## vacant In site close to the coherent, pseudomorphic In0.5Ga0.5As/InP(001) interface, 2.2 Å into the In0.5Ga0.5As from interface 1, at a site bonded to 4 As
TASK results
remark: one site in one model; a metastable level in HSE06; a nearby site is lower; a lower state of another sort isn't counted; the same calculation in HSE06 missed its lab check
energy of the -2/-3 transition level relative to the valence-band edge of In0.5Ga0.5As: 0.53 eV

## C vacancy near the interface of nitridated SiO2 with the polar faces of 4H-SiC, 6.4 Å into the 4H-SiC from interface 1, the Si face, (0001), of 4H-SiC against nitrided SiO2, at a site bonded to 4 Si
r2SCAN results
remark: one site in one model; the same calculation in HSE06 missed its lab check
effective correlation energy U_eff at charge state +1: 0.21 eV
effective correlation energy U_eff at charge state 0: 1.04 eV
effective correlation energy U_eff at charge state -1: 0.16 eV

## product complex of the gas-phase protolysis Pt(CH3)3Cp + HCl → Pt(CH3)3Cl + CpH, singlet
ωB97X-D3(BJ) results
entropy with respect to the infinitely separated reactants (298 K, 1 bar): -146.4 J/(mol K)
Hirshfeld charge of the first reactant fragment: 0.33 e

## AlN, complex formed by a magnesium substitutional on aluminum and hydrogen at an interstitial site (Mg(Al)–H(i)), charge -1, spin 1/2, about Cs symmetry, nucleus: N with 4 Al at 1.87 to 1.92 Å and 1 H at 2.14 Å, 2.14 Å from the atom with the most spin
HSE06 results
remark: this charge is never the stable one
smallest-magnitude principal value of the ¹⁴N hyperfine tensor: 8.26 MHz
nitrogen-14 hyperfine interaction tensor eigenvalue with the middle absolute value: 8.26 MHz
principal ¹⁴N hyperfine coupling constant of largest magnitude: 16.9 MHz
core contribution to A_iso(¹⁴N): -2.49 MHz

## Ge,Ti-codoped polar orthorhombic ZrO2 (Pca2₁) with 6.25% Ge and 6.25% Ti on the cation sites, stress-free, one quasi-random Zr28Ge2Ti2O64 cell
PBEsol results
remark: linear only in small fields
mean static dielectric constant at fixed strain: 34.7
εa at fixed strain (static, long axis): 23.3
κ along b (static, fixed strain): 38.8
clamped static relative permittivity along the polar axis c: 41.9

## a-InGaO (In:Ga = 2:1), O atom (of a hydroxyl; neighbours In at 2.03 Å (which has 4 O), In at 2.17 Å (6 O); H at 0.969 Å; 0.97 Å from the defect) at interstitial H (charge +1; as a hydroxyl; nearest metals In at 2.4 Å, In at 2.4 Å, In at 3.0 Å, Ga at 3.1 Å and Ga at 3.1 Å), 1 eV broadening, energy scale calibrated to ZnO's measured peak
r2SCAN with a full core hole results
remark: not checked against measurements; a learned potential made the glass
σ_peak (O K-edge absorption, 1st of 3 peaks): 1.56 Mb
cross section at the 2nd of 3 maxima in the O K-edge NEXAFS: 0.89 Mb
absolute height of the 3rd of 3 oxygen K-edge absorption peaks: 0.56 Mb

## Si(111) with an on-top H monolayer (one per top Si) plus an additional 1.7 HF per nm², recoil ejection of Si from the surface, kick along the outward normal to the Si atom and not to its ligands, which has 1 Si-Si, 2 Si-F and 1 Si-H bonds to the surface or its ligands and lies 0.65 Å below the highest atom, 1.15 nm² cell at 0 K
r2SCAN results
remark: Bader's method divides the host's own bonds unreliably
q_Bader of the kicked Si (before the kick): 2.07 e
pre-recoil average Bader net charge of the silicon atoms bonded to it: 0.13 e

## single Co adatom on Mo(110) with 0.25 ML Zn substituted into the top layer
r2SCAN+rVV10 results
remark: this method missed its lab check on metal adatoms; the added element's arrangement is assumed
adsorption energy relative to the free atom (negative = bound): -4.098 eV

## the aqueous cleavage of the Si-N bond of Si(NHSiH3)2(OH)-NHSiH3 (a cluster model of silicon nitride) by water (helped by acetic acid), 3 further explicit waters, etchant at 1 mol/L, associative path
ωB97M-V/C-PCM//B3LYP-D4 results
remark: this method missed its lab check; the change with temperature is unreliable; ωB97M-V's Si-N barriers are far below those from measured etch rates
log₁₀(k_TST/s⁻¹) per bond (80 °C, [etchant] = 1 M): 0.8

## rutile TiO2, rhodium substitutional on titanium (Rh(Ti)), charge +1, spin 1, about Cs symmetry, nucleus: O with 1 Rh at 1.82 Å and 2 Ti at 2.15 to 2.16 Å, 1.82 Å from the atom with the most spin
DD-PBE0 on HSE06 geometries results
¹⁷O hyperfine coupling (Axx + Ayy + Azz)/3: -10.6 MHz
anisotropic ¹⁷O hyperfine coupling constant b (A∥ = a + 2b): -18.4 MHz
CQ(¹⁷O): -3.92 MHz
atomic spin population (Voronoi partitioning): 0.399 electrons

## reaction Ir(CH2CHCHCH2)(Cp)* + O* → Ir(CH2CHCHCH2)* + cyclo[CH(O)CHCHCHCH]* on Ir(211) precovered with 7.7 O per nm², 1.82 nm² cell
harmonic transition-state theory on r2SCAN+rVV10//rev-vdW-DF2 results
remark: the same calculation in rev-vdW-DF2 missed its lab check on clean surfaces' barriers; the path's real top is probably higher; only an estimate, as no saddle converged; may be too fast, as any rise to the separated fragments isn't counted
log10 of the forward reaction rate per site in s⁻¹ at unit coverages and 200 °C: -21.7
log10 of the forward reaction rate per site in s⁻¹ at unit coverages and 300 °C: -15.5
log10 of the forward reaction rate per site in s⁻¹ at unit coverages and 400 °C: -11.1

## a-GaZnO (Ga:Zn = 1:5), O atom (bonded to 2 Ga and 1 Zn; 2.97 Å from the defect) at an O vacancy (charge 0; the missing O was bonded to 2 Ga and 1 Zn; nearest metals Ga at 1.6 Å, Ga at 1.8 Å, Zn at 2.5 Å, Zn at 3.0 Å and Zn at 3.4 Å)
r2SCAN results
remark: such values missed their lab check; a learned potential made the glass
¹⁷O QCC (C_Q): -3.50 MHz
quadrupolar asymmetry: 0.40

## amorphous In-Ga-Zn oxide (In:Ga:Zn = 1:2:1), O atom (bonded to 1 In and 2 Ga at 1.85 to 2.20 Å), defect-free, quenched sample 6
HSE06 on r2SCAN geometries results
remark: such values missed their lab check; a learned potential made the glass
¹⁷O QCC (C_Q): 3.11 MHz

## amorphous In-Ga-Zn oxide (In:Ga:Zn = 1:1:2), O atom (neighbours Ga at 1.89 Å (which has 4 O), Zn at 2.01 Å (4 O), Zn at 2.02 Å (4 O), Zn at 2.20 Å (4 O); 2.74 Å from the defect) at an O vacancy holding two H (charge 0; as two H on metals; the missing O was bonded to 1 In, 1 Ga and 2 Zn; nearest metals In at 2.1 Å, Zn at 2.1 Å, Zn at 2.1 Å, Ga at 2.5 Å and Zn at 3.4 Å)
LAK on r2SCAN geometries results
remark: such values missed their lab check; a learned potential made the glass
¹⁷O QCC (C_Q): 1.76 MHz
quadrupolar asymmetry: 0.65

## fluorinated α-Al2O3(0001) with 10.2×10¹⁴ F/cm², ligand transfer F* + AlCl2(CH3) → Cl* + AlFCl(CH3), which hands Cl to a top Al atom (originally bonded to 2 O and 2 F), 1.37 nm² cell
ωB97M-V//r2SCAN+rVV10 results
remark: r2SCAN+rVV10 missed its lab check on barriers; a higher saddle may lie on the way; a lower path may exist; the starting site has a lower form
activation barrier relative to the adsorbed state: 0.61 eV
energy of the TS referenced to the separated reactants: -1.04 eV
reverse barrier from the adsorbed products: 0.36 eV

## gaseous GaHCl2, name: dichlorohydridogallium
binary-encounter-Bethe (BEB) theory on G0W0 levels//ωB97X-D3(BJ) results
remark: this method missed its lab check
maximum total EI cross section: 9.80 Å²